{"formula": "Y2Zn4GaAl3", "sg": "P-4m2", "xc": "r2SCAN", "density of states within about 0.4 eV of the Fermi level [states/eV per atom]": 0.259}
{"formula": "Sn4Cu11Ni", "sg": "Pmm2", "xc": "HSE06", "density of states within about 0.4 eV of the Fermi level [states/eV per atom]": 0.229}
{"formula": "AlAgRuTi", "sg": "I-4m2", "case": "neutral antisite ruthenium on the silver sublattice, 36-atom cell", "xc": "HSE06", "density of states within about 0.4 eV of the Fermi level [states/eV per atom]": 0.347}
{"formula": "TiNbCSn", "sg": "P-3m1", "case": "neutral antisite niobium on the titanium sublattice, 32-atom cell", "xc": "OFR2", "density of states within about 0.4 eV of the Fermi level [states/eV per atom]": 0.534}
{"formula": "TiHfNb4Ta4C10", "sg": "P2/m", "xc": "AM05", "density of states within about 0.4 eV of the Fermi level [states/eV per atom]": 0.307}
{"formula": "CsCl-type cobalt aluminide", "case": "hafnium-on-aluminum substitution, 3.7% Hf", "xc": "r2SCAN", "density of states within about 0.4 eV of the Fermi level [states/eV per atom]": 0.488}
{"formula": "Ti4BaO6", "sg": "P4/mmm", "case": "neutral oxygen vacancy (4-fold site), 33-atom cell", "xc": "SOGGA11", "density of states within about 0.4 eV of the Fermi level [states/eV per atom]": 0.542}
{"formula": "fcc gold", "case": "substitutional magnesium dopant, 1 in 27", "xc": "HSE06", "density of states within about 0.4 eV of the Fermi level [states/eV per atom]": 0.276}
{"formula": "famatinite (Cu3SbS4)", "case": "cadmium-on-antimony substitution, 1 in 4", "xc": "PBEsol", "density of states within about 0.4 eV of the Fermi level [states/eV per atom]": 0.454}
{"formula": "YbMgSi", "sg": "Pnma", "case": "Cd substituting for Mg, 1 in 8", "xc": "PBEsol", "density of states within about 0.4 eV of the Fermi level [states/eV per atom]": 4.753}
{"formula": "Rb2NbCl4Br2", "sg": "I4/mmm", "xc": "vdW-DF-cx", "density of states within about 0.4 eV of the Fermi level [states/eV per atom]": 0.744, "shear modulus (Hill average) [GPa]": 10.72, "Young's modulus (Hill average) [GPa]": 27.11, "elastic constant C11 [GPa]": 34.86, "elastic constant C12 [GPa]": 7.36, "elastic constant C13 [GPa]": 14.58}
{"formula": "Cu2Zn2MnZr", "sg": "Imm2", "xc": "HSE06", "density of states within about 0.4 eV of the Fermi level [states/eV per atom]": 0.424, "spin polarisation near the Fermi level [%]": -73.50, "largest spin moment on one atom [μB]": 4.257}